Computed values

C3Te2 (Cmce), at 2 GPa / optPBE-vdW / N(E) within ~0.4 eV of E_F: 0.233 states/eV per atom
CuNa6S4 (P63mc) / HSE06 / highest spin magnetic moment among all atomic sites: 0.496 μB
PtCrHf2 (P4/mmm) / LDA / N(E) within ~0.2 eV of E_F: 0.829 states/eV per atom / average v_F: 3.493 10⁵ m/s / spin polarization near E_F: -13.58 % / highest spin magnetic moment among all atomic sites: 0.430 μB
C6H28N6S6Si2 (P-1) / LDA (remark: doubtful: the cell isn't fully relaxed) / electron effective mass m*: 2.12 m₀